DFT (PBEsol) predicts that the (11-20) surface of Cd2SeTe in P3m1 (4.4 Å film) has an electron affinity of 3.52 eV.